Computed values

Compound  System  Theory  Remark  Effective U of the defect [eV]
interstitial O2 in low-density a-InGaZnO4 (4.75 g/cm³)  at a site beside a void where it rests at charge 0 as a triplet O2 molecule, with O bonded to no metal, and O bonded to no metal  HISS  a learned potential made the glass; not checked against measurements, and a related check on crystals missed; one site in one model; includes a lasting rearrangement of the glass  0.88